DFT results

Crystal, Space group, Theory, Result
Al3Ag, Pm-3m, PBE, theoretical density 4.624 g/cm^3; average distance from each atom to its closest neighbor 2.883 Å; lattice constant a 4.078 Å; mean interatomic distance between silver and its 12 nearest neighbouring atoms 2.883 Å; mean interatomic distance between aluminum and its 12 nearest neighbouring atoms 2.883 Å
YLuZn17, R3m, r²SCAN, theoretical density 7.825 g/cm^3; average distance from each atom to its closest neighbor 2.589 Å; lattice constant a 8.842 Å; c 12.93 Å; mean interatomic distance between yttrium and its 19 nearest neighbouring atoms 3.234 Å; mean interatomic distance between lutetium and its 19 nearest neighbouring atoms 3.229 Å
Ta2ReMoS8, Cm, PBE+D3(BJ), theoretical density 7.079 g/cm^3; average distance from each atom to its closest neighbor 2.406 Å; lattice constant a 11.14 Å; cell parameter along the b axis 6.430 Å; c 6.961 Å; conventional unit cell angle β 122.1 deg
zinc blende SiGe, -, PBE, theoretical density 3.784 g/cm^3; average distance from each atom to its closest neighbor 2.430 Å; mean interatomic distance between germanium and its 4 nearest neighbouring atoms 2.430 Å; mean interatomic distance between silicon and its 4 nearest neighbouring atoms 2.430 Å
NaAg3Li4Se4, P-43m, PBE, theoretical density 4.547 g/cm^3; average distance from each atom to its closest neighbor 2.721 Å; lattice constant a 6.317 Å; mean interatomic distance between sodium and its 4 nearest neighbouring atoms 2.778 Å; mean interatomic distance between silver and its 4 nearest neighbouring atoms 2.721 Å
Cd4S3Se, Cm, PBEsol, theoretical density 5.058 g/cm^3; average distance from each atom to its closest neighbor 2.540 Å; lattice constant a 15.40 Å; cell parameter along the b axis 4.174 Å; c 7.228 Å; conventional unit cell angle β 118.0 deg
KLiNb2O6, C2, PBEsol, theoretical density 3.954 g/cm^3; average distance from each atom to its closest neighbor 2.023 Å; lattice constant a 5.248 Å; c 5.480 Å; conventional unit cell angle β 91.35 deg; mean interatomic distance between niobium and its 6 nearest neighbouring atoms 1.989 Å
Mg4ZnCdO6, C2/m, PBEsol, theoretical density 5.084 g/cm^3; average distance from each atom to its closest neighbor 2.077 Å; lattice constant a 5.281 Å; cell parameter along the b axis 9.213 Å; c 5.277 Å; conventional unit cell angle β 109.3 deg